First-principles data

When triclinic ZnMn3O10 (space group P1) is calculated with r²SCAN+U+rVV10, the magnetization M is 0.57 μB per atom. We ran r2SCAN on the 193Ir Mössbauer spectrum of tetragonal Zr2Co2Ir2ZnAl (space group P-4m2) and found that its Mössbauer quadrupole splitting of iridium is -0.37 mm/s, its Vzz(Ir) is -2.14 ×10²¹ V/m² and its ηQ(Ir) is 0.81. When amorphous Ge47Se28Te25 is calculated with r²SCAN with HSE06's shift (remark: a learned potential made the glass; this method failed a lab check: Tauc gap, between like materials), the calculated optical band gap (Tauc) is 0.676 eV. We ran r²SCAN with HSE06 band edges on interstitial Al in AlN (space group Fm-3m) (remark: further charges may be stable) and found that its (3+/2+) thermodynamic transition level above the valence band edge is 3.08 eV, its (3+/2+) thermodynamic transition level below the conduction band edge is 2.98 eV, its (2+/1+) thermodynamic transition level above the valence band edge is 4.08 eV, its (2+/1+) thermodynamic transition level below the conduction band edge is 1.97 eV, its (1+/1-) thermodynamic transition level above the valence band edge is 5.14 eV and its (1+/1-) thermodynamic transition level below the conduction band edge is 0.92 eV. We ran r²SCAN+U on monoclinic YVO3 (space group P2_1/c) and found that its energy above the convex hull is 0.0 meV/atom and its theoretical density is 5.55 g cm⁻³. We ran r2SCAN on tetragonal La2Zn3Ga4Sn (space group P-4m2) and found that its ratio of bulk to shear moduli (K/G) is 2.43. We ran HSE06 + SOC on holes in C4H2KN3O (space group P21/c) (remark: The holes are so heavy that they may hop rather than move in bands, which the calculation assumes) and found that its highest power factor normalised by the relaxation time at 300 K is 3.2 ×10¹⁰ W/(m K² s), its highest power factor normalised by the relaxation time at 600 K is 2.0 ×10¹⁰ W/(m K² s) and its highest power factor normalised by the relaxation time at 900 K is 1.4 ×10¹⁰ W/(m K² s). When the 193Ir Mössbauer spectrum of SrIrPdSi2 (space group I-4m2) is calculated with r2SCAN, the Mössbauer quadrupole splitting of iridium is -1.80 mm/s, the Vzz(Ir) is -11.7 ×10²¹ V/m² and the ηQ(Ir) is 0.00. We ran r²SCAN+rVV10 on monoclinic AgSbTeSe (space group Cm) and found that its daylight transmission at 10 nm thickness is 31 %. We ran r²SCAN + SOC on hole-type charge carriers in orthorhombic magnesium orthovanadate (space group Cmce) and found that its highest power factor normalised by the relaxation time at 600 K is 13 ×10¹⁰ W/(m K² s) and its highest power factor normalised by the relaxation time at 900 K is 14 ×10¹⁰ W/(m K² s). We ran r²SCAN with HSE06 band edges on the point defect Nb(Zr) in monoclinic Ca2HfZrO6 (space group P2_1/c) (under the most favorable growth conditions for the defect) (remark: further charges may be stable) and found that its formation energy with the Fermi level at midgap is -0.95 eV. When orthorhombic MnCu4Au (space group Cmmm) is calculated with r2SCAN, the Au quadrupolar coupling magnitude is 35.0 MHz and the highest zero-field quadrupole resonance frequency of the Au nuclei is 18.5 MHz.